First-principles data

## orthorhombic Mg14NiAlO16 (space group Pmmm)
r2SCAN+U results
C44: 136 GPa
C55: 138 GPa
C66: 155 GPa

## BaPtZn2 (space group Cmcm)
DFT (r2SCAN) results
C11: 102 GPa
C12: 29.1 GPa
C13: 60.5 GPa
C22: 79.9 GPa
C23: 30.5 GPa
C33: 77.8 GPa

## Pt2Sb (space group Cmc21)
DFT (r2SCAN) results
C44: 42.7 GPa
C55: 50.0 GPa
C66: 93.4 GPa

## tetragonal Rh5Pd (space group P4/mmm)
DFT (r2SCAN) results
C11: 462 GPa
C12: 135 GPa
C13: 197 GPa
C33: 382 GPa
C44: 158 GPa
C66: 106 GPa

## monoclinic Fe2Ni3Pd2 (space group C2/m)
DFT (r2SCAN) results
C44: 111 GPa
C55: 60.8 GPa
C66: 96.1 GPa
C15: -12.9 GPa
C25: -7.5 GPa
C35: 24.1 GPa

## orthorhombic CaLa5Mg6 (space group Cmmm)
DFT (r2SCAN) results
C44: 32.8 GPa
C55: 33.3 GPa
C66: 8.8 GPa

## Ba2PdTiO6 (space group Fm-3m)
DFT (r2SCAN) results
C11: 295 GPa
C12: 108 GPa
C44: 107 GPa

## monoclinic C4H9CuNO3 (space group P21/c)
r2SCAN+rVV10 results
C44: 8.7 GPa
C55: 11.5 GPa
C66: 4.1 GPa
C15: 1.1 GPa
C25: -5.7 GPa
C35: -3.5 GPa

## triclinic Y6CoBr10 (space group P-1)
r2SCAN+rVV10 results
C45: 3.0 GPa
C46: -1.5 GPa
C56: -0.5 GPa

## orthorhombic FeIn2SbO7 (space group Imma)
r2SCAN+U results
C44: 58.1 GPa
C55: 63.4 GPa
C66: 120 GPa

## monoclinic La4Pd2Ga5 (space group P2/m)
DFT (r2SCAN) results
C46: -3.4 GPa

## orthorhombic Sc2ZrRh3 (space group Cmmm)
DFT (r2SCAN) results
C11: 210 GPa
C12: 102 GPa
C13: 142 GPa
C22: 209 GPa
C23: 148 GPa
C33: 177 GPa

## monoclinic Ti3Ni2Pt (space group P2/m)
DFT (r2SCAN) results
C44: 64.5 GPa
C55: 57.9 GPa
C66: 33.4 GPa
C15: -12.4 GPa
C25: 23.0 GPa
C35: -4.6 GPa

## BaBiVO5 (space group P-1)
DFT (r2SCAN) results
C24: 6.8 GPa
C25: 3.3 GPa
C26: -20.2 GPa
C34: -12.0 GPa
C35: 12.6 GPa
C36: 19.5 GPa

## monoclinic NiAuAs4 (space group P21/c)
DFT (r2SCAN) results
C11: 230 GPa
C12: 56.6 GPa
C13: 56.4 GPa
C22: 227 GPa
C23: 55.3 GPa
C33: 226 GPa

## tetragonal Zr6AgAl (space group I4/mmm)
DFT (r2SCAN) results
C11: 121 GPa
C12: 68.4 GPa
C13: 98.7 GPa
C33: 117 GPa
C44: 66.8 GPa
C66: 38.7 GPa

## Ba6O5F (space group C2/m)
DFT (r2SCAN) results
C11: 115 GPa
C12: 46.7 GPa
C13: 50.9 GPa
C22: 115 GPa
C23: 50.8 GPa
C33: 112 GPa

## monoclinic C10H11Cl2NO2 (space group Pc)
r2SCAN+rVV10 results
C11: 17.2 GPa
C12: 10.4 GPa
C13: 8.1 GPa
C22: 14.1 GPa
C23: 4.9 GPa
C33: 34.7 GPa

## rhombohedral CrRh4Ga3 (space group R-3m)
DFT (r2SCAN) results
C11: 328 GPa
C12: 157 GPa
C13: 132 GPa
C33: 360 GPa
C44: 78.9 GPa
C14: -19.6 GPa

## monoclinic BaGeV2O8 (space group C2/m)
DFT (r2SCAN) results
C44: 39.8 GPa
C55: 30.7 GPa
C66: 38.6 GPa
C15: -20.1 GPa
C25: -9.9 GPa
C35: -8.3 GPa

## tetragonal K2NaNiF6 (space group I4/mmm)
r2SCAN+U results
remark: elastically unstable
C11: 95.2 GPa
C12: 40.7 GPa
C13: 22.7 GPa
C33: 110 GPa
C44: 23.0 GPa
C66: -38.6 GPa

## SnSiO3 (space group P2/c)
DFT (r2SCAN) results
C44: 37.3 GPa
C55: 37.2 GPa
C66: 25.6 GPa
C15: 4.1 GPa
C25: 1.1 GPa
C35: 5.0 GPa

## cubic Ca6Ge2ON (space group Fm-3m)
DFT (r2SCAN) results
C11: 109 GPa
C12: 39.4 GPa
C44: 50.8 GPa

## orthorhombic Y3BC3 (space group Cmcm)
DFT (r2SCAN) results
C44: 45.1 GPa
C55: 20.4 GPa
C66: 92.5 GPa